Calculations on the (100) surface of RuB (space group Immm) (7.2 Å film) with PBEsol yield a surface energy per unit area of 2.94 J/m².
Calculations on a CaGaI$_{3}$(110) slab (space group C2/m) (6.5-Å-thick slab) with PET-OMAD-S (machine-learned potential) yield a surface energy per unit area of 0.16 J/m².